DFT results

| compound | symmetry | case | theory | result |
|---|---|---|---|---|
| WHfS2Te2 | P-6m2 | Bi substituting for Te, 1 in 8 | PBE+D3(BJ) | lattice parameter a 3.480 Å; unit-cell parameter c 12.88 Å; ⟨d_NN⟩ (dopant site, 3-fold coordination) 2.923 Å; lattice volume change on a per-atom basis -0.216 % |
| MoWS2Te2 | P-6m2 | -1.6% biaxial strain in the (0001) plane, indexed on the ordered cell | rVV10 | lattice parameter a 3.344 Å; unit-cell parameter c 13.43 Å |
| ZnNaSb | P4/nmm | Cu_Zn, 1/8 substitution | r2SCAN | lattice parameter a 4.376 Å; unit-cell parameter c 7.481 Å; ⟨d_NN⟩ (dopant site, 4-fold coordination) 2.732 Å; lattice volume change on a per-atom basis -1.532 % |
| Sn4Cu3O12 | Im-3 | - | r2SCAN | lattice parameter a 7.599 Å |